Calculated properties

At the transition-state theory on r2SCAN+rVV10 level, the etch step (*O)3SiF + HF(g) → (*O)2SiF2 + *OH (HF breaking the Si-O back bond; once the site has reacted with 1 HF) on α-quartz SiO₂(0001) (bare, siloxane-bridged surface, no silanols) (cell area 1.44 nm²) (remark: this method missed its lab check on barriers) shows a log10 of the rate of crossing the barrier in s⁻¹ (from the gas at 1 Torr, per free site, 25 °C) of -10.9, a log10 of the rate of crossing the barrier in s⁻¹ (from the gas at 1 Torr, per free site, 250 °C) of -5.2, a log10 of the rate of crossing the barrier in s⁻¹ (from the gas at 1 Torr, per free site, 600 °C) of -2.1, a log10 of the rate constant of crossing the barrier in s⁻¹ (from the adsorbed state, 25 °C) of -6.6, a log10 of the rate constant of crossing the barrier in s⁻¹ (from the adsorbed state, 250 °C) of 1.2 and a log10 of the rate constant of crossing the barrier in s⁻¹ (from the adsorbed state, 600 °C) of 5.3.

According to ωB97M-V//ωB97X-D3(BJ), the gas-phase dissociation SbCl2(NEtMe)⁺ → SbCl2⁺ + NEtMe (remark: not checked against measurements; the ion is at best metastable) has a dissociation energy at 0 K of 2.66 eV.

According to r2SCAN+rVV10, Br-substituted hydroxylated α-Al₂O₃(0001), initially 15.3 bridging OH per nm², with 10.2 per nm² of them replaced by Br (1.37 nm² supercell) (remark: a rebuilt layer, which a real surface needn't reach) has a mean length of the intact back bonds to O after the modification (surface Al bonded to 1 Br of the added atoms) of 1.836 Å.

At the optB88-vdW//rev-vdW-DF2 level, the reaction Ni(dmap)2* → Ni(CH3N(CH3)CH2C(CH3)O)(dmap)* + H* on Al/Ni-terminated NiAl(110) precovered with 21.9 Ni per nm² (1.64 nm² cell, dmap: 1-dimethylamino-2-propoxide) (remark: the same calculation in rev-vdW-DF2 missed its lab check on clean surfaces' barriers) shows an activation barrier from the adsorbed reactant of 0.92 eV and an energy of the transition state relative to the gas-phase reactant of -2.10 eV.

At the RPBE on rescaled rev-vdW-DF2 geometries level, diffusion of subsurface N toward the Si-terminated NbSi₂(101̄2) surface (weakest-bound of 10 N adatoms per supercell (9.8 atoms/nm²), from its preferred site 2.15 to 4.3 Å below the surface to its preferred subsurface site in the top 2.15 Å, others still adsorbed) (remark: not checked against measurements; the layer reconstructs the surface, and other reconstructions may be lower; a lower minimum on the inner side makes the barrier from there higher; not the effective barrier, as the route passes a lower minimum that would trap the atom) shows an energy of the saddle point relative to the starting site (without zero-point energy) of 0.60 eV.

According to r2SCAN, an O atom (bonded to 1 In and 2 Ga; 2.95 Å from the defect) at interstitial H (charge +1; as a hydroxyl; nearest metals Ga at 2.2 Å, Ga at 2.5 Å, In at 2.7 Å, In at 2.8 Å and Ga at 2.8 Å) in amorphous indium gallium oxide with an atomic In:Ga ratio of 2:1 (remark: not checked against measurements; a learned potential made the glass; without the cell's charged background, about 0.2 eV higher per unit of positive charge; with the core hole its sign may differ) has an initial-state O 1s binding-energy shift (relative to its element's mean in the defect-free film) of 0.42 eV and an initial-state O 1s binding-energy shift (relative to the same atom without the defect) of 0.14 eV.

At the HSE06 level, ferroelectric orthorhombic HfO₂ (space group Pca21) with 6.25% of the anion sites occupied by Se (σ = 0, Hf₃₂O₆₀Se₄ simulation cell, monodomain, direction 1 = longest axis, direction 3 = +P defined from the fluorite structure) (remark: not checked against measurements) shows an elastic constant C11 of 333 GPa, an elastic constant C22 of 316 GPa, an elastic constant C33 of 325 GPa, an elastic constant C23 of 126 GPa, an elastic constant C13 of 101 GPa and an elastic constant C12 of 169 GPa.

According to optB88-vdW on rev-vdW-DF2 geometries, an ordered monolayer of the amine C12H27N (R-NH2 → RNH2*, R = dodecyl) on unfunctionalized MgO(100) (remark: not checked against measurements; a small difference, which magnifies errors) has a reaction energy per added molecule (on going from 3.25 to 3.79 per nm², negative if favourable) of -2.3 eV and a reaction energy per added molecule (on going from 3.79 to 4.55 per nm², negative if favourable) of -2.1 eV.

According to HSE06 on r2SCAN+rVV10 geometries, WSe₂ (2H polytype, P63/mmc) containing 6.7×10²⁰ Zr atoms per cm³ on 4.17% of its W lattice sites (periodically doped bulk layered solid, neutral dopants, cell held at the pristine r2SCAN+rVV10 size and shape, no spin-orbit interaction) (remark: not checked against measurements; its carriers are neither clearly free nor bound; the valence band edge is ill-defined) has a shift on doping of the lowest level into which the valence band edge splits of -0.547 eV, a spectral weight of the lowest level into which the valence band edge splits of 17 %, a shift on doping of the second-lowest level into which the valence band edge splits of 0.228 eV and a spectral weight of the second-lowest level into which the valence band edge splits of 81 %.

At the PBE0-D3(BJ)/SMD//B3LYP-D4 level, aqueous-phase scission of the silicon–oxygen bond in SiF₃-OSi(OH)₃ (a molecular model for SiO₂) by H₃PO₄ (2 added explicit waters, c(etchant) = 1 mol/L, along the associative path) (remark: this method missed its lab check) shows a Gibbs energy of the third intermediate relative to the separated reactants (adduct, 25 °C) of 41.1 kJ/mol and a Gibbs energy of the product complex relative to the separated reactants (25 °C) of 23.7 kJ/mol.

At the DD-RSH-CAM level, interstitial Ar in wurtzite InN (P63mc) shows a distance from the Ar atom to its nearest neighbour, In (charge 0) of 2.51 Å.

At the r2SCAN level, antipolar orthorhombic (Pbca) Hf0.5Zr0.5O2 (clamped to the polar phase's (011) plane at 0% biaxial strain, in its own lowest orientation, one quasi-random Hf16Zr16O64 cell) (remark: not checked against measurements) shows an energy relative to the polar Pca21 film of -12.3 meV per formula unit.

According to r2SCAN, Cl migration by the interstitial mechanism in TaN (P-6m2) (at rest Cl takes a site of N and pushes that atom out, at the highest saddle for diffusion along [001], Cl next to 3 N and 6 Ta) has a Bader charge of Cl of -0.96 e and a Bader volume of Cl of 11.1 Å³.

According to ωB97M-V//ωB97X-D3(BJ), gaseous SeCl(SH) (name: chloro(sulfanyl)selenium) has a Se 4p share of the extra electron's orbital in the relaxed anion of 45 %, a Cl 3p share of the extra electron's orbital in the relaxed anion of 34 % and a S 3p share of the extra electron's orbital in the relaxed anion of 17 %.

According to r2SCAN with semicore states, an In atom (bonded to 6 O at 2.10 to 2.37 Å) in amorphous In-Ga-Zn-O (In:Ga:Zn = 4:1:1) (pristine, quenched model 6) (remark: such values missed their lab check, which had only other elements; a learned potential made the glass) has a quadrupole coupling C_Q of ¹¹⁵In of 244 MHz.

According to PBEsol ΔSCF on r2SCAN+rVV10 geometries, a surface Si atom (bonded to Si and 4 Ti, and to 2 C and Co of the adsorbate; level with the adsorbate-free surface's top heavy atom) beside intact adsorbed dicobalt hexacarbonyl tert-butylacetylene on bare C54-TiSi2(001) (coverage 0.64 per nm²) (remark: its lab check passed, but had no case like this; the thin slab distorts; the surface is metastable, as it has a lower form; partly dissociated, with a bond stretched by over 18%) has a core-level Si 2p3/2 binding energy (from the Fermi level, calibrated to one measured line) of 99.81 eV and a core-level Si 2p3/2 binding-energy shift (relative to the substrate's own line) of 0.65 eV.

At the B3LYP-D4/C-PCM level, TS2 of the aqueous Sc(OH)₂(H₂O)-NHSc(OH)₂(H₂O) + HF + H₃O⁺ reaction (Sc–N cleavage, cluster model of ScN) (3 further explicit waters, etchant at 1 mol/L, its parts already together, a path on which the metal first binds the new group; at this point: Sc-N breaks and H transfer) shows a Sc-N distance (bond to the leaving group) of 2.711 Å and a magnitude of the imaginary frequency of 843 cm-1.

According to HSE06 ΔSCF, a Hf atom (bonded to 5 O at 1.91 to 2.18 Å; 3.5 Å from the defect's centre; 2.8 Å into the amorphous Hf0.5Zr0.5O2 from the SiO2/Hf0.5Zr0.5O2 interface nearest the channel's lower face) at interstitial H (charge +1; 1.0 Å into the amorphous Hf0.5Zr0.5O2 from the SiO2/Hf0.5Zr0.5O2 interface nearest the channel's lower face) in a stack of Si(001)/SiO₂/Hf₀.₅Zr₀.₅O₂ stack (remark: atoms' shifts narrowly missed their lab check; one small model of the interface; a final state kept from drawing electrons into an empty level; the frozen core made Hf's shifts 21% too large in test molecules) has a core-level Hf 4f binding-energy shift (relative to the mean line inside the amorphous Hf0.5Zr0.5O2 without the defect) of 0.24 eV.

At the r2SCAN+rVV10 level, a gain peak (mostly the Si-H stretch of SiH bonded to three Ir) in the infrared difference spectrum (after less before, reacting groups only, field normal to the surface, 20 cm-1 line width) of the step SiH3* → SiH2* + H* (earlier: SiH4 dissociates at its bond to H) on clean Ir(111) surface (1.0 nm² surface cell) (remark: not checked against measurements; one H had left the Si atom beforehand, which the equation doesn't show; the product may have lower forms) shows an infrared intensity gained (per cell, as that of one line of the same height) of 29 km/mol.

According to LAK on r2SCAN geometries, an O atom (neighbours Zn at 1.89 Å (which has 4 O), Zn at 2.02 Å (4 O), Ga at 2.02 Å (5 O), Zn at 2.03 Å (4 O); 3.12 Å from the defect) at an O vacancy with one H 3.6 Å away (charge -1; as H on metal; the missing O was bonded to 4 Zn; the metals nearest to the vacant site are Zn at 1.6 Å, In at 1.6 Å, Zn at 1.9 Å, Zn at 3.3 Å and Zn at 3.5 Å) in amorphous In-Ga-Zn oxide (In:Ga:Zn = 1:3:6) (remark: such values missed their lab check; a learned potential made the glass; metals trap two of the electrons, and in HSE06 such forms are almost never as stable as charge +1) has a quadrupole coupling C_Q of ¹⁷O of -1.44 MHz and a field-gradient asymmetry η of 0.21.

According to optB88-vdW//rev-vdW-DF2, the dissociation of adsorbed CH₃F into adsorbed CH₃ and F on Mo/Si-terminated tetragonal MoSi₂(110) (remark: the same calculation in rev-vdW-DF2 missed its lab check) has an activation barrier from the adsorbed reactant of 0.83 eV and an energy of the transition state relative to the gas-phase reactant of 0.37 eV.

At the r2SCAN-D4//ωB97X-D3(BJ) level, the gas-phase oxidative addition RhCp + HF → RhHCpF (remark: the same calculation in ωB97M-V missed its lab check on activation energies) shows an activation enthalpy at 298 K (from separated reactants, singlet path) of -18.1 kJ/mol.

At the ωB97M-V/C-PCM//B3LYP-D4 level, the aqueous oxidation of the Si-P bond of SiH2(OH)-PH2 (a cluster model of phosphorus-doped silicon) by H2SO5 (nonconcerted oxidation, 3 additional explicit H₂O, 1 M preformed etchant complex) (remark: this method missed its lab check) shows a Gibbs energy of the product complex relative to the separated reactants (25 °C) of -420.5 kJ/mol.

According to r2SCAN+rVV10//rev-vdW-DF2, the Al(C₂H₅)₃ adsorbate on the Al termination of θ-CuAl₂(001) with an existing chlorine adlayer of 8.2 atoms nm⁻² (supercell area of 1.46 nm²) (remark: a rough estimate, and no saddle) has an energy to press the molecule through the layer, relative to the gas of 0.22 eV.

According to PBEsol on r2SCAN geometries, an interstitial Ti solute atom in hydrogen-containing amorphous silicon nitride (SiN:H, 20% H) (lowest-energy site per supercell, averaged over supercells) (remark: not checked against measurements; the glass is a bond-switching model) has a transition level above valence band (+3/+2) of 0.26 eV and a transition level above valence band (+2/+1) of 0.87 eV.

According to HSE06, the Cl_Se defect in ordered Mg₀.₁₂₅Zn₀.₈₇₅Se (F4̄3m) (ordered alloy, 16e site, 3 Zn + 1 Mg neighbours at a mean 2.47 Å, pure elements as reservoirs) (remark: not checked against measurements) has a formation energy with Fermi level in mid gap of -0.27 eV, a most stable charge with Fermi level in mid gap of 1 e and a formation energy with Fermi level at valence band top (charge +1) of -1.52 eV.

According to r2SCAN+rVV10//rev-vdW-DF2, CH3CH(CH3)OH adsorbed on Ru(0001) precovered with 9.8 CO per nm² (1.02 nm² cell) (remark: the same calculation in rev-vdW-DF2 missed its lab check on clean surfaces) has an adsorption energy (negative if bound) of -1.25 eV and a change in adsorption energy from the clean surface (positive if weaker) of -0.14 eV.

According to transition-state theory on r2SCAN+rVV10, the reaction Si-C + H2S → Si-SH + H-C of one molecule with one Si-C bond in hydrogenated a-SiC containing 42 atom % H (Si₄₀C₄₄H₆₀ supercell) (for cleavage of one typical Si–C bond of length 1.88 Å, Si center bound to 4 C, departing C bound to 2 H and 2 Si, angles at C of 107°, 108° and 111° to the bond) (remark: not checked against measurements; the glass is a bond-switching model; may be several orders of magnitude too high; no tunnelling or back reaction) has a log10 of the rate constant in s⁻¹ (once the molecule is beside the bond, 25 °C) of -38.7 and a log10 of the rate per bond in s⁻¹ (in equilibrium with the gas at 1 bar, 25 °C) of -43.1.

According to r2SCAN, a V_Si-3H complex near the Si₃N₄/Si(001) interface (d_int = 1.2 Å (in Si, from interface #1)) (remark: one site in one model; this method missed its lab check) has a N-H bond length (charge state 0) of 1.014 Å, a harmonic N-H stretch wavenumber (charge state 0) of 3503 cm-1, an anharmonic N-H stretch wavenumber (charge state 0) of 3342 cm-1, a harmonic N-D stretch wavenumber (charge state 0) of 2559 cm-1 and an anharmonic N-D stretch wavenumber (charge state 0) of 2474 cm-1.

According to LC-ωPBE-D3(BJ)/SMD//B3LYP-D4 with no outer waters and a literature proton hydration energy, the equilibrium [Cd(C₂H₄NO₂)(H₂O)₄]⁺ + H₂O ⇌ [Cd(C₂H₄NO₂)(OH)(H₂O)₄] + H⁺ in aqueous solution (ligand, in any protonation state: glycinate) (remark: the same calculation in ωB97M-V/SMD missed its lab check; the method's mean absolute error on like measurements is 4.1 log units) has a pKa at 25 °C of 18.2.

According to LAK on r2SCAN geometries, an O atom (bonded to 1 In and 3 Ga; 2.80 Å from the defect) at interstitial H (charge -1; as H on metal; nearest metals Ga at 1.7 Å, In at 2.1 Å, Ga at 2.5 Å, Ga at 3.1 Å and Ga at 3.4 Å) in amorphous In-Ga oxide (In:Ga = 1:2) (remark: such values missed their lab check; a learned potential made the glass; usually not the lowest form at this charge) has a quadrupole coupling C_Q of ¹⁷O of 1.28 MHz.

According to r2SCAN with a full core hole, an O atom (neighbours Ga at 1.83 Å (which has 5 O), Ga at 1.92 Å (5 O), In at 2.16 Å (6 O)) in amorphous In-Ga oxide (In:Ga = 1:5) (defect-free, quenched sample 4, 1 eV broadening, energy scale calibrated to ZnO's measured peak) (remark: such values missed their lab check; a learned potential made the glass) has an onset of the O K-edge absorption (where the cross-section reaches 0.25 Mb) of 532.37 eV, a centroid of the O K-edge absorption (over 528 to 548 eV) of 538.94 eV, a peak energy of the O K-edge absorption (1st of 2 peaks) of 533.9 eV and a peak energy of the O K-edge absorption (2nd of 2 peaks) of 539.6 eV.